Relaxed structures from a DFT study of Ni at the coincidence interface of Ru(0001) with O-terminated α-quartz SiO2(0001)

They can include metastable forms and reference structures, such as a clean host or a free molecule. Learned potentials proposed many of the starting structures, and made any amorphous part.

A slab (NiO48Ru91Si20, net moment 1.3 μB), relaxed in r2SCAN with the first 25 atoms held:
160
Lattice="9.4652 2.342 0 -6.7608 7.0261 0 0 0 37.14" pbc="T T F"
Si 2.09 1.326 15.209
Si 6.592 3.058 15.228
Si 3.557 6.033 15.206
Si -1.089 5.077 15.303
O 6.552 4.449 16.041
O 3.452 4.636 15.992
O 1.813 2.608 16.143
O -4.709 7.048 16.205
O 6.249 1.89 16.342
O -1.665 6.231 16.326
O 3.222 7.204 16.305
O -0.812 3.856 16.372
Ru -3.401 7.061 17.901
Ru -0.624 2.4 18.028
Ru 2.076 2.408 18.04
Ru 4.856 2.367 17.996
Ru -1.95 4.682 17.99
Ru 0.694 4.678 18.018
Ru 3.458 4.68 17.973
Ru 6.185 4.686 17.969
Ru 2.101 7.044 17.993
Ru -5.979 7.071 17.987
Ru -0.599 7.055 17.959
Ru 4.692 7.06 17.988
Ru 7.449 2.318 18.052
O -1.026 1.632 6.495
O 3.567 2.668 6.601
O -4.173 4.886 6.569
O 0.579 6.059 6.556
O -0.002 7.233 7.497
O -1.49 2.723 7.588
O 3.101 3.804 7.645
O -4.783 6.005 7.56
Si -0.611 1.431 8.045
Si 4.045 2.576 8.145
Si -3.844 4.815 8.149
Si 0.901 6.045 8.141
O 0.888 1.581 8.556
O 5.558 2.834 8.573
O -2.418 5.201 8.748
O 2.344 6.384 8.729
O 8.15 2.683 8.994
O 4.934 6.062 9.121
O 3.421 1.506 9.178
O 0.187 5.01 9.153
Si 6.695 2.539 9.673
Si 1.921 1.339 9.765
Si -1.274 4.87 9.829
Si 3.469 5.97 9.803
O -0.181 8.072 10.274
O -1.436 3.368 10.4
O 3.212 4.479 10.377
O -4.975 6.908 10.442
O 1.65 2.445 10.916
O 6.555 3.592 10.897
O -1.414 5.908 11.068
O 3.398 6.968 11.07
Si 2.361 3.744 11.549
Si -2.2 2.537 11.561
Si -0.809 7.32 11.563
Si -5.543 6.022 11.675
O 1.245 4.711 12.205
O -1.982 8.207 12.212
O 6.137 5.782 12.27
O 2.642 9.063 12.37
O -1.114 2.092 12.665
O 3.358 3.323 12.734
O -4.344 5.785 12.747
O 0.352 7.098 12.671
Si 1.144 5.862 13.34
Si -0.417 0.859 13.432
Si 4.316 2.205 13.368
Si -3.562 4.538 13.433
O 2.6 6.241 13.905
O 0.984 1.334 14.049
O 5.572 2.991 13.991
O -2.129 4.923 14.083
O 3.551 1.375 14.518
O 8.068 2.717 14.623
O 5.039 6.296 14.645
O 0.337 5.392 14.656
Ru -0.61 0.801 20.036
Ru 2.095 0.8 20.029
Ru -1.985 3.144 20.041
Ru 3.448 3.147 20.045
Ru -3.328 5.505 20.004
Ru -0.628 5.506 20.025
Ru 2.084 5.486 20.018
Ru 4.795 5.492 20.019
Ru -1.966 7.826 20.02
Ru 3.419 7.838 20.049
Ru 0.734 3.143 20.062
Ru 6.14 3.169 20.056
Ru 0.733 7.831 20.069
Ru -0.623 2.37 22.185
Ru 2.092 2.371 22.174
Ru 4.784 2.37 22.172
Ru 7.498 2.381 22.187
Ru -1.984 4.717 22.157
Ru 0.739 4.718 22.169
Ru 3.438 4.715 22.176
Ru 6.13 4.724 22.175
Ru 2.083 7.047 22.174
Ru -6.029 7.063 22.178
Ru -3.319 7.058 22.163
Ru -0.623 7.057 22.17
Ru 4.79 7.054 22.165
Ru -0.617 0.814 24.32
Ru 2.086 0.811 24.32
Ru -1.969 3.153 24.317
Ru 0.733 3.156 24.325
Ru 3.435 3.156 24.322
Ru 6.138 3.153 24.324
Ru -3.326 5.498 24.31
Ru -0.621 5.495 24.31
Ru 2.084 5.492 24.323
Ru 4.787 5.497 24.316
Ru -1.973 7.839 24.318
Ru 0.732 7.836 24.319
Ru 3.434 7.835 24.321
Ru -1.974 4.714 26.441
Ru 6.144 4.714 26.447
Ru -3.319 7.056 26.444
Ru -0.619 7.061 26.448
Ru 4.787 7.062 26.444
Ru -0.617 2.375 26.463
Ru 2.085 2.373 26.462
Ru 4.787 2.376 26.46
Ru 7.493 2.373 26.457
Ru 0.73 4.716 26.459
Ru 3.438 4.716 26.465
Ru -6.032 7.057 26.451
Ru 2.085 7.056 26.458
Ru -0.621 0.814 28.593
Ru 2.087 0.793 28.569
Ru -1.968 3.151 28.589
Ru 0.738 3.157 28.597
Ru 3.432 3.156 28.596
Ru 6.14 3.154 28.594
Ru -3.323 5.496 28.589
Ru -0.639 5.504 28.569
Ru 2.085 5.492 28.595
Ru 4.806 5.508 28.568
Ru -1.97 7.844 28.59
Ru 0.735 7.838 28.594
Ru 3.432 7.837 28.591
Ru -0.608 2.382 30.65
Ru 4.779 2.383 30.649
Ru 7.493 2.375 30.638
Ru -1.961 4.705 30.631
Ru 6.136 4.712 30.631
Ru 2.087 7.045 30.649
Ru -6.028 7.064 30.631
Ru -3.317 7.074 30.631
Ru -0.617 7.056 30.63
Ru 4.771 7.057 30.632
Ru 2.082 2.291 30.669
Ru 0.66 4.758 30.667
Ru 3.512 4.758 30.67
Ni 2.085 3.94 32.439
